Computed values

## three-coordinate hydrogen with a neighboring aluminum atom in polar-phase HfO2 at a relative chemical potential Δμ(O) of −3.9 eV
VASP (PBEsol, Makov-Payne) results
remark: Fermi level 2 eV below the conduction edge
formation energy E_f: 1.70 eV